At the RPBE on rescaled PBEsol geometries level, cleavage through a sheet of interstitial He in the (0001) plane of Co (space group P63/mmc) (4.78 He per nm² or 1 per 4 primitive cells of the plane, neutral cell, cut between atomic planes 1.98 Å apart) (remark: not checked against measurements) shows a rigid ΔW_sep per He atom (doped minus pure crystal) of -2.02 eV, a σ_max of the rigid traction–separation curve (estimated at the PBEsol peak position) of 17.7 GPa and a relative change in peak traction with respect to the pure crystal, estimated at the PBEsol peak opening of -38.8 %.